Simulation summary

We ran MGGAC on Ag2CaI4 (C2/m) (remark: doubtful) and found that its harmonic mean of the directional hole effective masses is 0.729 mₑ.

When sulvanite Cu3NbS4 is calculated with MVS, the harmonic mean of the directional hole effective masses is 0.824 mₑ.